Computed values

ordered Ge0.125Si0.875 in P-4m2, No. 115, P on the Si site (site 4 of 4), under -3% of biaxial strain in the (001) plane, 1 in 28 by PET-MAD-S 1.6 (machine-learned potential) => energy of substitution -0.07 eV